First-principles data

In2GaAsSb2 (space group Imm2) was studied in PET-MAD-S 1.6 (machine-learned potential), where its softest optical mode frequency at q = 0 (negative if unstable) equals 44.01 cm^-1.
Within PET-MAD-S 1.6 (machine-learned potential), BaCaGa4P4 (space group P-3m1) is found to have a softest optical mode frequency at q = 0 (negative if unstable) of 56.61 cm^-1.
Within PBEsol, InGaSb2 (space group P3m1) is found to have a softest optical mode frequency at q = 0 (negative if unstable) of 30.04 cm^-1.
Ni3Sn3Bi (space group Cm) was studied in MACE-MPA-0 (machine-learned potential), where its softest optical mode frequency at q = 0 (negative if unstable) equals 77.88 cm^-1.
Within SevenNet-0 (machine-learned potential), IrCuAl4 (space group I422) is found to have a softest optical mode frequency at q = 0 (negative if unstable) of 80.63 cm^-1.
Within PET-OMAD-S (machine-learned potential), VNiF (space group R3m) is found to have a softest optical mode frequency at q = 0 (negative if unstable) of 135.5 cm^-1.
Within MACE-MPA-0 (machine-learned potential), TiNbGe2 (space group Cmmm) is found to have a softest optical mode frequency at q = 0 (negative if unstable) of -50.24 cm^-1.
Within SevenNet-l3i5 (machine-learned potential), Ca3GaAl2Sb (space group Imm2) is found to have a softest optical mode frequency at q = 0 (negative if unstable) of 42.90 cm^-1.
AgCuIn4 (space group I422) was studied in PBE, where its softest optical mode frequency at q = 0 (negative if unstable) equals 54.36 cm^-1.
Within PBE+D3(BJ), InGaSe2 (space group R3m) is found to have a softest optical mode frequency at q = 0 (negative if unstable) of 46.31 cm^-1.
MgLaAuAl (space group F-43m) was studied in PBE, where its softest optical mode frequency at q = 0 (negative if unstable) equals 76.61 cm^-1.
HfTiN2 (space group P-6m2) was studied in PBEsol, where its softest optical mode frequency at q = 0 (negative if unstable) equals 189.1 cm^-1.